DFT results

| compound | symmetry | system | method | remark | result |
|---|---|---|---|---|---|
| zinc-blende cadmium telluride | - | Ag atom occupying a Cd lattice site, N↑ − N↓ equivalent to 1 μB at q = 0 and 0 μB at q = -1 | HISS | from an extrapolated curve; such values missed their lab check | relaxation energy (charge 0, from the geometry of charge -1) 0.08 eV; Huang Rhys factor (charge 0, from the geometry of charge -1) 7.3 |
| cubic indium(III) phosphide | F-43m, no. 216 | Ni atom occupying an In lattice site, N↑ − N↓ equivalent to 3 μB at q = 0 and 2 μB at q = -1 | hybrid DFT (HSE06) | such values missed their lab check | relaxation energy (charge 0, from the geometry of charge -1) 0.16 eV; Huang Rhys factor (charge 0, from the geometry of charge -1) 9.1; effective phonon energy (charge 0, along the 0/-1 configuration coordinate) 16 meV; relaxation energy (charge -1, from the geometry of charge 0) 0.18 eV; Huang Rhys factor (charge -1, from the geometry of charge 0) 9.9; effective phonon energy (charge -1, along the 0/-1 configuration coordinate) 17 meV |
| wurtzite aluminum nitride | - | complex of an O atom occupying a N lattice site and a H interstitial defect, N↑ − N↓ equivalent to 1 μB at q = +1 and 0 μB at q = 0 | HISS | one charge is never the lowest (negative U); such values missed their lab check | relaxation energy (charge +1, from the geometry of charge 0) 1.40 eV; Huang Rhys factor (charge +1, from the geometry of charge 0) 20; effective phonon energy (charge +1, along the +1/0 configuration coordinate) 65 meV; relaxation energy (charge 0, from the geometry of charge +1) 1.78 eV; Huang Rhys factor (charge 0, from the geometry of charge +1) 23; effective phonon energy (charge 0, along the +1/0 configuration coordinate) 75 meV |
| cubic yttria | - | Al atom occupying an Y lattice site, Y site, CN = 6 (O), d_avg = 2.28 Å, M = 2 μB (q = +2), 1 μB (q = +1) | HISS | such values missed their lab check | relaxation energy (charge +2, from the geometry of charge +1) 1.33 eV; Huang Rhys factor (charge +2, from the geometry of charge +1) 34; effective phonon energy (charge +2, along the +2/+1 configuration coordinate) 34 meV; relaxation energy (charge +1, from the geometry of charge +2) 1.42 eV; Huang Rhys factor (charge +1, from the geometry of charge +2) 35; effective phonon energy (charge +1, along the +2/+1 configuration coordinate) 37 meV |
| diamond (carbon) | - | Se substitutional, spin magnetic moments of 0 and 1 μB in charge states 0 and -1, respectively, metastable in charge state 0 | DFT (r2SCAN) | one charge would lose its carrier to a band; such values missed their lab check | relaxation energy (charge 0, from the geometry of charge -1) 0.28 eV; Huang Rhys factor (charge 0, from the geometry of charge -1) 7.8; effective phonon energy (charge 0, along the 0/-1 configuration coordinate) 36 meV; effective phonon energy (charge -1, along the 0/-1 configuration coordinate) 29 meV |
| alpha-Al2O3 | R-3c | Sn on Al's site, net spin 1 μB at charge 0 and 0 μB at charge -1 | DFT (r2SCAN) | one charge is never the lowest (negative U); such values missed their lab check | relaxation energy (charge 0, from the geometry of charge -1) 1.46 eV; Huang Rhys factor (charge 0, from the geometry of charge -1) 29; effective phonon energy (charge 0, along the 0/-1 configuration coordinate) 42 meV; relaxation energy (charge -1, from the geometry of charge 0) 1.50 eV; Huang Rhys factor (charge -1, from the geometry of charge 0) 31; effective phonon energy (charge -1, along the 0/-1 configuration coordinate) 41 meV |
| wurtzite GaN | P63mc | Cd on Ga's site next to a vacancy of Ga, net spin 2 μB at charge +2 and 1 μB at charge +1 | HISS | the same atoms are lower as another defect; such values missed their lab check | relaxation energy (charge +2, from the geometry of charge +1) 0.76 eV; Huang Rhys factor (charge +2, from the geometry of charge +1) 19; effective phonon energy (charge +2, along the +2/+1 configuration coordinate) 35 meV; relaxation energy (charge +1, from the geometry of charge +2) 0.77 eV; Huang Rhys factor (charge +1, from the geometry of charge +2) 19; effective phonon energy (charge +1, along the +2/+1 configuration coordinate) 36 meV |
| monoclinic HfO2 | P21/c | Ba on Hf's site next to F on O's site, on the O site with 3 Hf neighbours at a mean 2.08 Å, net spin 1 μB at charge 0 and 0 μB at charge -1 | HISS | one charge is never the lowest (negative U); such values missed their lab check | relaxation energy (charge 0, from the geometry of charge -1) 1.39 eV; Huang Rhys factor (charge 0, from the geometry of charge -1) 55; effective phonon energy (charge 0, along the 0/-1 configuration coordinate) 21 meV; relaxation energy (charge -1, from the geometry of charge 0) 1.79 eV; Huang Rhys factor (charge -1, from the geometry of charge 0) 70; effective phonon energy (charge -1, along the 0/-1 configuration coordinate) 23 meV |
| zinc-blende gallium(III) arsenide | - | Mo interstitial defect, N↑ − N↓ equivalent to 1 μB at q = +1 and 0 μB at q = 0 | HISS | such values missed their lab check | relaxation energy (charge +1, from the geometry of charge 0) 0.18 eV; Huang Rhys factor (charge +1, from the geometry of charge 0) 12; effective phonon energy (charge +1, along the +1/0 configuration coordinate) 15 meV; relaxation energy (charge 0, from the geometry of charge +1) 0.17 eV; Huang Rhys factor (charge 0, from the geometry of charge +1) 10; effective phonon energy (charge 0, along the +1/0 configuration coordinate) 16 meV |
| 2H-molybdenum ditelluride | P6_3/mmc, no. 194 | Ru interstitial defect | DD-RSH-CAM | a lower state may be missing; unreliable, as a larger cell changes the relaxation energy greatly; this method missed its lab check on levels | relaxation energy (hole capture at charge -1) 0.34 eV; mean phonon energy (hole capture at charge -1) 22 meV |
| Si2N2O | Cmc21 | P on Si's site, net spin 0 μB at charge +1 and 1 μB at charge 0 | DFT (r2SCAN) | one charge is never the lowest (negative U); such values missed their lab check | relaxation energy (charge +1, from the geometry of charge 0) 2.74 eV; Huang Rhys factor (charge +1, from the geometry of charge 0) 52; effective phonon energy (charge +1, along the +1/0 configuration coordinate) 50 meV; effective phonon energy (charge 0, along the +1/0 configuration coordinate) 48 meV; emission width at 0 K (hole capture at charge 0) 0.83 eV |
| cubic boron phosphide | - | La atom occupying a B lattice site | hybrid DFT (HSE06) | not converged with the cell's size; unreliable, as a larger cell changes the relaxation energy greatly | relaxation energy (electron capture at charge +1) 0.13 eV |
| cubic gallium(III) phosphide | - | As atom occupying a Ga lattice site, N↑ − N↓ equivalent to 0 μB at q = +2 and 1 μB at q = +1 | HISS | the same atoms are lower as another defect; such values missed their lab check | relaxation energy (charge +2, from the geometry of charge +1) 0.27 eV; Huang Rhys factor (charge +2, from the geometry of charge +1) 8.2; effective phonon energy (charge +2, along the +2/+1 configuration coordinate) 32 meV; relaxation energy (charge +1, from the geometry of charge +2) 0.27 eV; Huang Rhys factor (charge +1, from the geometry of charge +2) 8.7; effective phonon energy (charge +1, along the +2/+1 configuration coordinate) 31 meV |
| beta-silicon nitride | - | complex of an O atom occupying a N lattice site and a N vacancy, at N sites with 3 Si neighbors (average 1.73 Å) and 3 Si neighbors (average 1.74 Å), spin moment 1 μB in the +1 charge state and 0 μB in the 0 charge state | DD-r2SCAN | one charge is never the lowest (negative U); such values missed their lab check | relaxation energy (charge +1, from the geometry of charge 0) 1.06 eV; Huang Rhys factor (charge +1, from the geometry of charge 0) 19; effective phonon energy (charge +1, along the +1/0 configuration coordinate) 48 meV; relaxation energy (charge 0, from the geometry of charge +1) 1.17 eV; Huang Rhys factor (charge 0, from the geometry of charge +1) 19; effective phonon energy (charge 0, along the +1/0 configuration coordinate) 54 meV |
| quartz (silicon dioxide) | P3_221, no. 154 | complex of a N atom occupying an O lattice site and a Li interstitial defect, spin magnetic moments of 1 and 0 μB in charge states -1 and -2, respectively, metastable in charge state -1 | DFT (r2SCAN) | one charge is never the lowest (negative U); the pair isn't bound at some charges; such values missed their lab check | relaxation energy (charge -1, from the geometry of charge -2) 2.18 eV |
| zinc-blende GeSi | F-43m | Ni on Si's site | hybrid DFT (HSE06) | unreliable, as a larger cell changes the relaxation energy greatly; this method missed its lab check on levels | relaxation energy (electron capture at charge 0) 0.19 eV |
| rutile TiO2 | P42/mnm | Os on Ti's site, net spin 2 μB at charge 0 and 1 μB at charge -1 | DFT (r2SCAN) | depends on the cell's size; such values missed their lab check | relaxation energy (charge 0, from the geometry of charge -1) 0.49 eV; Huang Rhys factor (charge 0, from the geometry of charge -1) 11; effective phonon energy (charge 0, along the 0/-1 configuration coordinate) 27 meV; effective phonon energy (charge -1, along the 0/-1 configuration coordinate) 24 meV |
| beta-gallium(III) oxide | C2/m, no. 12 | complex of a C atom occupying an O lattice site and a H interstitial defect, O sublattice position coordinated by 3 Ga atoms, mean separation 1.91 Å, total spin magnetization 0 μB (charge state +1), 1 μB (charge state 0), metastable state of the +1 defect | DD-r2SCAN | a lower electronic state was found; one charge is never the lowest (negative U); such values missed their lab check | relaxation energy (charge +1, from the geometry of charge 0) 2.59 eV |
| diamond cubic silicon | Fd-3m, no. 227 | complex of a Se substitutional and a Sn substitutional, N↑ − N↓ equivalent to 0 μB at q = +2 and 1 μB at q = +1 | HISS | such values missed their lab check | relaxation energy (charge +2, from the geometry of charge +1) 0.04 eV; Huang Rhys factor (charge +2, from the geometry of charge +1) 1.5; effective phonon energy (charge +2, along the +2/+1 configuration coordinate) 25 meV; relaxation energy (charge +1, from the geometry of charge +2) 0.03 eV; Huang Rhys factor (charge +1, from the geometry of charge +2) 1.4; effective phonon energy (charge +1, along the +2/+1 configuration coordinate) 24 meV |
| zinc-blende aluminum arsenide | - | As vacancy, N↑ − N↓ equivalent to 1 μB at q = 0 and 0 μB at q = -1 | hybrid DFT (HSE06) | one charge is never the lowest (negative U); such values missed their lab check | relaxation energy (charge 0, from the geometry of charge -1) 0.46 eV; Huang Rhys factor (charge 0, from the geometry of charge -1) 29; effective phonon energy (charge 0, along the 0/-1 configuration coordinate) 16 meV; relaxation energy (charge -1, from the geometry of charge 0) 0.56 eV; Huang Rhys factor (charge -1, from the geometry of charge 0) 25; effective phonon energy (charge -1, along the 0/-1 configuration coordinate) 21 meV |
| sphalerite (zinc sulphide) | - | S vacancy, N↑ − N↓ equivalent to 0 μB at q = +2 and 1 μB at q = +1 | HISS | one charge is never the lowest (negative U); such values missed their lab check | relaxation energy (charge +2, from the geometry of charge +1) 1.09 eV; Huang Rhys factor (charge +2, from the geometry of charge +1) 80; effective phonon energy (charge +2, along the +2/+1 configuration coordinate) 13 meV; relaxation energy (charge +1, from the geometry of charge +2) 0.92 eV; Huang Rhys factor (charge +1, from the geometry of charge +2) 66; effective phonon energy (charge +1, along the +2/+1 configuration coordinate) 13 meV |
| ordered Ga0.5Al0.5Sb | P-4m2, no. 115 | Ru atom occupying a Ga lattice site, alloy with ordered site occupancies | r2SCAN+rVV10 with HSE06 band edges | unreliable, as a larger cell changes the relaxation energy greatly | relaxation energy (hole capture at charge 0) 0.17 eV; mean phonon energy (hole capture at charge 0) 16 meV |
| tetragonal STO | - | Ti vacancy, spin magnetic moments of 1 and 0 μB in charge states -1 and -2, respectively, metastable in charge state -1 | HISS | one charge is never the lowest (negative U); depends on the cell's size; may include a distortion of the host itself; from an extrapolated curve; such values missed their lab check | relaxation energy (charge -1, from the geometry of charge -2) 1.61 eV; Huang Rhys factor (charge -1, from the geometry of charge -2) 43 |
| wurtzite zinc(II) oxide | P6_3mc, no. 186 | complex of a Cu atom occupying a Zn lattice site and an O vacancy, N↑ − N↓ equivalent to 0 μB at q = +1 and 1 μB at q = 0 | hybrid DFT (HSE06) | a lower electronic state was found; one charge is never the lowest (negative U); from an extrapolated curve; such values missed their lab check | relaxation energy (charge 0, from the geometry of charge +1) 1.44 eV |